Task: estimate the r²SCAN result for GaPd3Sr4 [Pmm2, orthorhombic].
Answer: CIE 1976 lightness 77, redness (a*) -1, b* 10 and CIELAB chroma C* 10

Q: What does r²SCAN give for Ag3Mg5 [I4/mmm, tetragonal]?
A: The CIE 1976 lightness is 92, the redness (a*) is -2, the b* is 1 and the CIELAB chroma C* is 2.

Task: estimate the r²SCAN result for In5Mg [P4/mmm, tetragonal].
Answer: CIE 1976 lightness 96, redness (a*) 0.00, b* 0.00 and CIELAB chroma C* 0.00

Q: What does r2SCAN+rVV10 give for SbS2O8 [P-3m1, trigonal]?
A: The CIE 1976 lightness is 49, the redness (a*) is -22, the b* is 31 and the CIELAB chroma C* is 38.

Q: What does r²SCAN give for Al3Ge [Pm-3m]?
A: The CIE 1976 lightness is 97, the redness (a*) is 0.00, the b* is 1 and the CIELAB chroma C* is 1.

Task: estimate the r²SCAN result for Sc6P2Se3S [C2/m].
Answer: CIE 1976 lightness 53, redness (a*) 4, b* -6 and CIELAB chroma C* 7

Task: estimate the r²SCAN result for Pt2Sr3Ge2 [Immm, orthorhombic].
Answer: CIE 1976 lightness 78, redness (a*) -3, b* 1 and CIELAB chroma C* 3

Task: estimate the r²SCAN result for Fe3Ta2Y [P4/mmm, tetragonal].
Answer: CIE 1976 lightness 77, redness (a*) 1, b* 1 and CIELAB chroma C* 1

Q: What does r²SCAN give for Ga3RuLa3Ge2 [P-62m, hexagonal]?
A: The CIE 1976 lightness is 78, the redness (a*) is -2, the b* is -1 and the CIELAB chroma C* is 3.

Task: estimate the r²SCAN result for costibite cobalt sulfoantimonide [Pmn2_1, orthorhombic].
Answer: CIE 1976 lightness 75, redness (a*) 0.00, b* 3 and CIELAB chroma C* 3

Q: What does r²SCAN give for Rh9Y2Sr [R-3m, rhombohedral]?
A: The CIE 1976 lightness is 85, the redness (a*) is 0.00, the b* is 5 and the CIELAB chroma C* is 5.

Q: What does r²SCAN give for Cu4Y2Ge3Si [P-4m2, tetragonal]?
A: The CIE 1976 lightness is 77, the redness (a*) is 0.00, the b* is -2 and the CIELAB chroma C* is 2.

Q: What does r²SCAN give for RuZr6O [P-1, triclinic]?
A: The CIE 1976 lightness is 79, the redness (a*) is 0.00, the b* is 2 and the CIELAB chroma C* is 2.

Task: estimate the r2SCAN+rVV10 result for SrIrSb2 [Cmcm].
Answer: CIE 1976 lightness 71, redness (a*) -1, b* 1 and CIELAB chroma C* 1

Q: What does r2SCAN+rVV10 give for InV3Sb5 [P6/mmm, hexagonal]?
A: The CIE 1976 lightness is 74, the redness (a*) is 4, the b* is -2 and the CIELAB chroma C* is 4.

Task: estimate the r²SCAN result for AuPdSe4 [P2/m, monoclinic].
Answer: CIE 1976 lightness 73, redness (a*) 0.00, b* -1 and CIELAB chroma C* 1

Q: What does r²SCAN give for Y4AuC2Sb [P-6m2]?
A: The CIE 1976 lightness is 75, the redness (a*) is -1, the b* is -6 and the CIELAB chroma C* is 6.

Q: What does r²SCAN give for Pd3Sr2Ge4Si [P-4m2, tetragonal]?
A: The CIE 1976 lightness is 78, the redness (a*) is 1, the b* is 10 and the CIELAB chroma C* is 11.

Task: estimate the r²SCAN result for Ti5Bi [P-62m].
Answer: CIE 1976 lightness 80, redness (a*) -1, b* 1 and CIELAB chroma C* 1

Task: estimate the r²SCAN result for MgNb2Ru3 [P4/mmm].
Answer: CIE 1976 lightness 80, redness (a*) 0.00, b* -1 and CIELAB chroma C* 1

Q: What does r²SCAN give for Sc2Au4Zn3 [C2/m]?
A: The CIE 1976 lightness is 80, the redness (a*) is 1, the b* is 9 and the CIELAB chroma C* is 9.

Task: estimate the r²SCAN result for Ni2AsTe [P-6m2].
Answer: CIE 1976 lightness 84, redness (a*) -4, b* 17 and CIELAB chroma C* 17

Task: estimate the r²SCAN result for Ga4Zn3PdLa2 [P-4m2, tetragonal].
Answer: CIE 1976 lightness 81, redness (a*) 0.00, b* 4 and CIELAB chroma C* 4

Task: estimate the r²SCAN result for Ru4Nb5Si4 [I4/m, tetragonal].
Answer: CIE 1976 lightness 82, redness (a*) -1, b* 5 and CIELAB chroma C* 5